Calculated properties

Hg2(AsO4)F (C2/c), Li on Hg's site, site 8f at 0.15 0.39 0.84 by r2SCAN with HSE06 band edges (remark: further charges may be stable) => transition level above valence band (0/-1) 0.74 eV, transition level below conduction band (0/-1) 1.47 eV
monoclinic IrRhHf2As2 (Pm, No. 6), iridium monovacancy, site 1b at 0.69 0.5 0.56 by DFT-HSE06 => transition level above valence band (+1/0) 0.56 eV, transition level below conduction band (+1/0) 0.00 eV
orthorhombic ZnCd2Se2S (Cmc21, No. 36), substitutional lithium impurity at the cadmium site by r2SCAN+rVV10 with HSE06 band edges (remark: further charges may be stable) => transition level above valence band (0/-1) 0.16 eV, transition level below conduction band (0/-1) 1.86 eV
trigonal MoAgSbO6 (P-31c, No. 163), oxygen monovacancy by r2SCAN with HSE06 band edges (remark: further charges may be stable; The perfect crystal gains by a distortion that a defect or a carrier set off in another calculation, so it is probably unstable at 0 K, and these numbers are for the undistorted form) => transition level above valence band (+2/0) 0.70 eV, transition level below conduction band (+2/0) 0.64 eV
monoclinic BaAs2 (Pc, No. 7), substitutional germanium impurity at the arsenic site, site 2a at 0.11 0.49 0.24 by r2SCAN+rVV10 with HSE06 band edges => transition level above valence band (0/-1) 0.03 eV, transition level below conduction band (0/-1) 0.79 eV
InGa7N8 (Cm), interstitial H by DD-RSH-CAM (remark: further charges may be stable) => transition level above valence band (+1/-1) 3.01 eV, transition level below conduction band (+1/-1) 0.06 eV
Ba4PtTi2O10 (Cmce), Ba vacancy, site 8f at 0 0.23 0.1 by DFT-HSE06 (remark: further charges may be stable) => transition level above valence band (-1/-2) 0.73 eV, transition level below conduction band (-1/-2) 2.98 eV
tetragonal ordered Mg0.5Cd0.5SnAs2 (I-4, No. 82), substitutional carbon impurity at the arsenic site by DFT-HSE06 => transition level above valence band (0/-1) 0.02 eV, transition level below conduction band (0/-1) 0.82 eV